According to ωB97X-D3(BJ), gaseous GaF3(OMe2) (name: (dimethyl ether)trifluorogallium) has a zero-point energy of 2.430 eV.

According to ωB97X-D3(BJ), gaseous SiOBr⁻ (singlet, anion of: bromooxosilicon) has a zero-point energy of 0.102 eV.

At the ωB97X-D3(BJ) level, gaseous GeCl2(OMe2)⁻ (doublet, in loosely held pieces, anion of: dichloro(dimethyl ether)germanium) shows a zero-point energy of 2.252 eV.

At the ωB97X-D3(BJ) level, gaseous AlMe2Ph⁻ (doublet, anion of: dimethyl(phenyl)aluminium) shows a zero-point energy of 4.369 eV.

According to ωB97X-D3(BJ), gaseous BBr3(SMe2)⁺ (doublet, in loosely held pieces, cation of: tribromo(dimethyl sulfide)boron) (remark: DFT may falsely share the charge between the ion's pieces) has a zero-point energy of 2.262 eV.

According to ωB97X-D3(BJ), gaseous PtS (name: platinum monosulfide) has a zero-point energy of 0.033 eV and a harmonic wavenumber of 540 cm-1.

At the ωB97X-D3(BJ) level, gaseous Ge(NHMe)(NEtMe)⁻ (doublet, anion of: (ethylmethylamido)(methylamido)germanium) (remark: the ion is at best metastable) shows a zero-point energy of 4.432 eV.

According to ωB97X-D3(BJ), gaseous V(CF3)Cl3 (name: trichloro(trifluoromethyl)vanadium) has a zero-point energy of 0.487 eV, a lowest harmonic wavenumber of 57 cm-1 and a highest harmonic wavenumber of 1159 cm-1.